Calculated properties

| Compound | Space group | Case | Method | Result |
|---|---|---|---|---|
| apatite-type barium chloride phosphate | - | - | DFT (r2SCAN) | avg. Bader charge (Ba) 1.66 e; avg. Bader charge (P) 3.85 e; avg. Bader charge (O) -1.59 e; avg. Bader charge (Cl) -0.81 e |
| Fr2USe4 | I4/mmm | - | r²SCAN+rVV10 | m*_DOS (electrons) 6.4 m_e; conduction-band effective DOS at 300 K 4e+20 cm^-3; CB1–CB2 separation 0.00 eV; hole effective mass 1.0 m_e; density of states effective mass of holes 1.9 m_e; N_v at 300 K 6.8e+19 cm^-3 |
| Bi14O16(SeO4)5 | C2 | - | DFT (r2SCAN) | occupation n_2p per O atom 4.9; O 2p-band center vs. VBM (occupied states) -2.55 eV |
| BaAu₂ZnGa | I4̄m2 | - | DFT (r2SCAN) | intraband plasma frequency 4.62 eV; rms electron group velocity at E_F 6.56 ×10⁵ m/s; ρλ 16.3 ×10⁻¹⁶ Ω m²; lowest Drude plasma frequency 3.27 eV; maximum plasma frequency 5.16 eV; ρλ along the most favorable axis 12.9 ×10⁻¹⁶ Ω m² |
| Sr₂Co(SeO₃)₃ | P1̄ | - | r²SCAN+U | magnetic moment 0.00 Bohr magnetons per atom |
| LiGe | I4₁/a | - | DFT (r2SCAN) | zz component of the Li electric-field-gradient tensor in its principal axis system -0.06 ×10²¹ V/m²; lithium electric field gradient (EFG) asymmetry parameter 0.46; magnitude of e²qQ/h at the Li site 0.055 MHz; maximum lithium nuclear quadrupole resonance (NQR) frequency 0.028 MHz; zz component of the Ge electric-field-gradient tensor in its principal axis system -10.3 ×10²¹ V/m²; germanium electric field gradient (EFG) asymmetry parameter 0.12 |
| Pd₆AuSn | C2/m | - | DFT (r2SCAN) | E_f -0.30 eV atom⁻¹ |
| double perovskite Ca₂CrMoO₆ | - | - | r²SCAN+U | elastic constant C11 285 GPa; elastic constant C12 150 GPa; elastic constant C13 111 GPa; elastic constant C22 289 GPa; elastic constant C23 107 GPa; elastic constant C33 329 GPa |
| LaNpN₃ | Imma | recoil-free γ-ray resonance absorption by neptunium-237 | DFT (r2SCAN) | chemical isomer shift of neptunium with respect to NpAl₂ -54 mm/s |
| FeTi6N4 | Cmcm | - | DFT (r2SCAN) | imaginary dielectric function ε_2 (interband only) at 3 eV 13; imaginary dielectric function ε_2 (interband only) at 5 eV 8.1 |
| BaTiTeO₆ | P3̄1c | - | DFT (r2SCAN) | pressure derivative of the band gap 11.6 meV/GPa; calculated band gap volume deformation potential -1.04 eV; calculated derivative of the smallest direct gap with respect to ln V -0.92 eV; bulk modulus 89.6 GPa |
| Y₂NiRh₄As₃ | P4̄m2 | - | DFT (r2SCAN) | occupation n_4s per As atom 1.5; centre of gravity of the occupied As 4s states with respect to the Fermi energy -12.42 eV; occupation n_4p per As atom 3.6; centre of gravity of the occupied As 4p states with respect to the Fermi energy -4.75 eV |
| Sc₈C₅ | C2/m | - | DFT (r2SCAN) | compression modulus 101 GPa |
| La₇TcBr₁₂ | R3̄ | - | r²SCAN+rVV10 | energy above the ground-state hull 17 meV/atom; cohesive energy 4.57 eV atom⁻¹; theoretical density 4.78 g cm⁻³ |
| LaScAgZn | F4̄3m | - | DFT (r2SCAN) | real permittivity ε′ at 633 nm -3.7; imaginary permittivity ε″ at 633 nm 8.1 |
| C7H8S3 | P212121 | - | hybrid DFT (HSE06) | calculated min. direct gap 4.43 eV; calculated band-gap energy (incl. SOC) 4.42 eV |